Computed values

BaMnSe3Zn (space group Cmcm)
functional: r2SCAN+rVV10
mean on site force constant (Ba): 62 N/m
mean on site force constant (Zn): 101 N/m
mean on site force constant (Mn): 49 N/m
mean on site force constant (Se): 91 N/m